Simulation summary

Within r2SCAN+rVV10, the reaction O-Ta(NMe2)4* + OH → O-Ta(NMe2)3(OH)* + NMe2 (ligand's substitution by a radical; following O-H* + Ta(NMe2)5 → O-Ta(NMe2)4* + HNMe2; the grafted Ta is bonded to one O of the surface) on α-cristobalite SiO<sub>2</sub>(101) with single silanols (one OH per surface Si) at 4.9 per nm² (periodic surface cell, 1.63 nm²) is found to have a length of the new Ta-O bond in the product of 2.02 Å.